| crystal | symmetry | case | functional | remark | result |
|---|---|---|---|---|---|
| oxygen vacancy (V_O) in the vicinity of the β-Ga₂O₃(2̄01)/amorphous SiO₂ interface | - | distance to interface 2 = 4.2 Å, in a-SiO₂, Si coordination number 2 | hybrid DFT (HSE06) | one site in one model; this method missed its lab check | effective U for charge state +1 0.20 eV |
| a-InGaZnO (In:Ga:Zn = 3:1:1) | - | O atom (bonded to 3 In and 1 Zn at 1.93 to 2.26 Å), defect-free quenched configuration #5 | r2SCAN with semicore states | such values missed their lab check; a learned potential made the glass; the sign means little, as η is near 1 | oxygen-17 quadrupolar coupling C_Q -2.58 MHz |
| reaction Ru(CH2CHCH2)2(cod)* + O* → Ru(CH2CHCH2)(CH2CHCH)(cod)* + OH* on Ru(0001) precovered with 7.5 O per nm² | - | 1.59 nm² cell, cod: 1,5-cyclooctadiene | harmonic transition-state theory on RPBE//rev-vdW-DF2 | may be too fast, as any rise to the separated fragments isn't counted | log10 of the forward rate constant in site⁻¹ s⁻¹ at 200 °C and unit coverages -1.0; log10 of the forward rate constant in site⁻¹ s⁻¹ at 300 °C and unit coverages 1.3; log10 of the forward rate constant in site⁻¹ s⁻¹ at 400 °C and unit coverages 3.0 |
| h-BN | P63/mmc | Mg on B's site, at the measured lattice, charge 0, spin 1/2, about C1 symmetry, nucleus: B with 3 N at 1.42 to 1.45 Å, 1.42 Å from the atom with the most spin | hybrid DFT (HSE06) | - | boron-11 quadrupole coupling constant (QCC) 3.68 MHz; nuclear quadrupole coupling asymmetry η 0.18; Voronoi atomic spin population ρ 0.002 electrons; local s-channel spin population (PAW-sphere projection) -0.003 electrons; net p-electron spin within the atom's projector augmented-wave sphere -0.004 electrons |
| 5-coordinate surface site on α-AlF₃(011̄2) | - | ligand transfer F* + Sn(acac)2 → acac* + SnF(acac), which hands acac to a top Al atom (originally bonded to 5 F), A = 1.92 nm² per surface cell | rev-vdW-DF2//r2SCAN+rVV10 | r2SCAN+rVV10 missed its lab check on barriers; a higher saddle may lie on the way; a lower path may exist; a more strongly bound state lies off this path; the saddle covers only a later part of the step; the saddle may be that of another motion | overall barrier height with desorption, max(Ej − Ei) for state j after state i 0.90 eV |
| SiH₂Cl₂/Si-terminated Mo₃Si(110) with an F precoverage of 14.8 nm⁻² | - | lateral cell area: 1.35 nm² | optB88-vdW//rev-vdW-DF2 | the same calculation in rev-vdW-DF2 missed its lab check on clean surfaces; the surface itself rearranges; the layer rearranges into a lower form than its reference; it may split as it lands; may include a further rebuilding of the surface | adsorption energy ΔE_ads (exothermic negative) -0.46 eV |
| the aqueous conversion of [Sc(HSO4)(H2O)6]²⁺ (capped octahedral, singlet, ligand bound by 1 sulfuryl O, protonated at sulfuryl O) to [Sc(HSO4)(H2O)5]²⁺ (pentagonal bipyramidal, singlet, ligand bound by 2 sulfuryl O, protonated at sulfuryl O) | - | balanced by liquid water; ligand, in any protonation state: sulfate | LC-ωPBE-D3(BJ)/SMD//B3LYP-D4 with no outer waters | not checked against measurements | ΔG⦵ at 25 °C 1.5 kJ/mol |
| parallel bilayer of GaS with its upper layer shifted 1/6 of the cell's long diagonal from AbbA AbbA stacking | - | under a vertical pressure of 1 GPa, sites lettered from the bottom, anions in capitals, AbbA BccB is at 1/3 | r2SCAN+rVV10 | not checked against measurements | ΔE (ΔH) relative to AbbA BccB stacking 63.22 meV per unit cell; interlayer distance between facing atomic planes 3.361 Å; potential step ΔV (upper minus lower vacuum) -1.7 mV |
| bare monoclinic HfO2(-111) | - | one impact of a neutral 50 eV Ar atom, incident at 75° from the normal, on a line that passes 1.67 Å from Hf 0.9 Å below the top and 1.94 Å from O 0.4 Å below the top, slab at 0 K, at the moment of the greatest force on the projectile | DFT (r2SCAN) | not checked against measurements; one trajectory, not a mean | potential energy V (zero for the slab at rest with the projectile far away) 5.82 eV |
| polar orthorhombic (Pca21) Hf0.5Zr0.5O2 with Pr on 12.5% of the cation sites and compensating vacancies on 3.12% of the O sites | - | stress-free, one quasi-random Hf14Zr14Pr4O62 cell, single domain, axis 1 the long one and 3 along the polarization as counted from fluorite | DFT-LDA | not checked against measurements | stiffness tensor element c44 71 GPa; stiffness tensor element c55 66 GPa; stiffness tensor element c66 96 GPa |
| zircon (ZrSiO₄) | - | Cr incorporated on the Zr sublattice | hybrid DFT (HSE06) | this method missed its lab check on levels | emission FWHM at 300 K for hole capture in charge state -2 0.78 eV |
| diffusion of the pair of substitutional W and a vacancy on Si sites in bulk C54 TiSi2 | - | - | DFT (PBEsol) | not checked against measurements | E_mig 1.08 eV |
| C on Si's site near the interface of nitrided SiO2 on the polar faces of 4H-SiC | - | 3.9 Å into the 4H-SiC from interface 2, the C face, (000-1), of 4H-SiC against nitrided SiO2, at a site bonded to 4 C | TASK | one site in one model; the same calculation in HSE06 missed its lab check | effective U for charge state 0 3.73 eV; effective U for charge state -1 -0.57 eV |
| Pd adatom on the Si-terminated (100) surface of MnP-type PdSi | - | non-reconstructed surface | RPBE + transition-state theory with r2SCAN vibrations | the same calculation in r2SCAN missed its lab check on pure metals' adatoms; its lowest form is Pd on Si's site plus Si adatom; a lower path may exist; a lower form of the defect may exist; may not be converged with the cell's size; another, rearranged cut of this plane is lower; this ideal face wouldn't be stable in equilibrium | log10 of the defect diffusion coefficient in cm²/s at 300 °C perpendicular to [010] -6.2; log10 of the surface mass-transport diffusivity δD (cm³/s) at 100 °C across [010], stoichiometric crystal -22.2; log10 of the surface mass-transport diffusivity δD (cm³/s) at 300 °C across [010], stoichiometric crystal -18.1; log10 of the surface mass-transport diffusivity δD (cm³/s) at 400 °C across [010], stoichiometric crystal -17.0 |
| a-InGaZnO (In:Ga:Zn = 2:1:3) | - | O atom (bonded to 1 In, 1 Ga and 2 Zn; 2.87 Å from the defect) at interstitial H (charge -1; as a hydroxyl; nearest metals Zn at 2.4 Å, Ga at 2.4 Å, In at 2.6 Å, In at 2.8 Å and Zn at 3.0 Å) | LAK on r2SCAN geometries | such values missed their lab check; a learned potential made the glass; metals trap two of the electrons, and in HSE06 such forms are almost never as stable as charge +1 | oxygen-17 quadrupolar coupling C_Q -3.28 MHz |
| CH3CH2SH(ads) on the clean (100) face of TaC | - | 0.78 intact molecules per nm² | vdW-DF2 | the same calculation in r2SCAN+rVV10 missed its lab check | adsorbate binding energy Eb (more negative = stronger binding) -0.76 eV |
| β-Si₃N₄(0001) with F and NH coverages of 6.0 and 6.0 nm⁻², respectively | - | ligand transfer F* + Ga(NMe2)3 → NMe2* + GaF(NMe2)2, which hands NMe2 to a top Si atom (originally bonded to 3 N and 1 F), A = 1.50 nm² per surface cell | HSE06-D3(BJ)//r2SCAN+rVV10 | r2SCAN+rVV10 missed its lab check on barriers | activation energy from the adsorbed state 1.17 eV; energy of the TS referenced to the separated reactants 0.43 eV; ETS − E_products(ads) 0.81 eV; overall barrier height with desorption, max(Ej − Ei) for state j after state i 1.17 eV |
| hydroxylated α-cristobalite SiO₂(101) (single silanols, 4.9 OH/nm²) | - | band of the bend of OH bonded to Al and Si (one mode per cell) at the reacting site after the step O-SiMe3* + Al2Me6 → O-Al2Me5* + SiMe4 (earlier: SiMe3(NMe2) binds at O-H and loses NMe2 as HNMe2), A_cell = 1.6 nm² | DFT (PBEsol) | not checked against measurements; the product may have lower forms; rough, from few k-points | absolute IR intensity A per cell (E ∥ surface, both directions summed) 69 km/mol |
| pristine iridium (111) substrate | - | Cl atom (bonded to P; one of 3 alike) of intact adsorbed PCl3, adsorbed at a surface density of 0.98 × 10¹⁴ per cm² | r2SCAN ΔSCF on r2SCAN+rVV10 geometries | its lab check passed, but had no case like this; at best metastable, as a reacted form is lower | Cl 2p3/2 core-level binding energy (CLBE, Fermi-level reference, aligned to one measured peak) 199.21 eV |
| MnCl₂ (101̄4) surface | - | reaction Mn* + 2 Cl* + CNCH3(g) → Mn vacancy + MnCl2(CNCH3)(g) at a top Mn atom (originally bonded to 5 Cl), A = 1.58 nm² per surface cell | rev-vdW-DF2//r2SCAN+rVV10 | not checked against measurements | ΔE_overall per atom removed 1.36 eV |
| monoclinic ZrO2 | P21/c | Al on Zr's site next to Hf on Zr's site, charge 0, spin 1/2, about C1 symmetry, nucleus: O with 1 Al at 1.85 Å and 2 Zr at 2.04 to 2.16 Å, 2.68 Å from the atom with the most spin | hybrid DFT (HSE06) | a lower, rearranged state exists | smallest-magnitude principal value of the ¹⁷O hyperfine tensor -0.62 MHz; ¹⁷O HFC principal value Aii (second largest in magnitude) -0.69 MHz; ¹⁷O HFC principal value Aii (greatest in magnitude) -16.4 MHz; core contribution to the ¹⁷O Fermi contact term 4.17 MHz |
| aqueous oxidation of the Si-Si bond of SiF3-SiH2BH3⁻ (a cluster model of boron-doped silicon) by H2O2 | - | 3 extra explicit H2O, [etchant] = 1 M, multistep oxidation pathway | ωB97M-V/SMD//B3LYP-D4 | this method missed its lab check | gas-phase electronic term ΔE‡_gas of the Gibbs energy of activation at 25 °C -16.0 kJ/mol; solvation part of ΔG_act (continuum model, T = 25 °C) 43.9 kJ/mol; zero-point component ΔE_ZPE of the Gibbs activation energy at 25 °C 4.5 kJ/mol; thermal enthalpy correction to ΔG‡ (excluding ZPE) at 25 °C -4.6 kJ/mol; entropic barrier −TΔS‡ at 25 °C 63.4 kJ/mol |
| bcc W Σ17(530)/[001] symmetric tilt GB with Cl solute atoms | - | substitutional at W site, 3.42 solute atoms/nm² | PBEsol+SOC + Landauer transport | the same calculation in r2SCAN missed its lab check on pure metals' clean boundaries; the solute changed the boundary's structure; may not be converged | segregation-induced change in GB specific resistance 0.36 fΩ m²; resistance-area product 1.98 fΩ m²; mean electron reflectivity 60.8 %; specific Landauer conductance (per unit area) 0.3064 ×10¹⁵ S/m² |
| tetragonal MoSi₂(110) ∥ TiN(001) coincidence interface with B on an Si site | - | areal solute density 1/1.06 nm⁻², commensurate 6:12 surface cells, θ = 1.7°, ε(TiN) = 2.7%, -3.8% | DFT (r2SCAN) | this method missed its lab check; an idealized interface, with no sites tried inside the TiN | Rice-Wang change in work of separation per solute atom, solute on the TiN fracture surface (negative if embrittling) 2.10 eV; change in work of separation per unit area, solute on the TiN fracture surface 0.32 J/m² |